AgNi2Sn (Fm-3m, #225), (110) surface plane, film 4.3 angstroms in thickness
functional: DFT-PBEsol
average nearest-neighbor distance: 2.579 angstrom
distance between the top and bottom atomic planes of the slab: 2.875 angstrom
shortest interatomic distance: 2.576 angstrom